DFT results

cubic CuSr2Sb (#225) was studied in HSE06, where its atomic volume equals 31 Å3/atom. rhombohedral Hg5SSeTe3 (#160) ((0001) plane strained biaxially by +1.6%) was studied in SOGGA, where its atomic volume equals 32 Å3/atom. Within PBEsol, Na2ZrSeO6 (R-3) is found to have an atomic volume of 11 Å3/atom. rhombohedral CuSr (#166) was studied in r2SCAN, where its atomic volume equals 31 Å3/atom.